DFT results

Au3 Cu1 Ga2 (Pmmn) | DFT-r2SCAN | absorptive part of the interband relative permittivity at 0.5 eV: 95 | absorptive part of the interband relative permittivity at 0.75 eV: 84 | absorptive part of the interband relative permittivity at 1 eV: 47 | absorptive part of the interband relative permittivity at 1.25 eV: 34 | absorptive part of the interband relative permittivity at 1.5 eV: 30 | absorptive part of the interband relative permittivity at 2 eV: 18
As2 Pt1 S3 Sc6 (C2/m) | DFT-r2SCAN | absorptive part of the interband relative permittivity at 3 eV: 7.0 | absorptive part of the interband relative permittivity at 5 eV: 8.9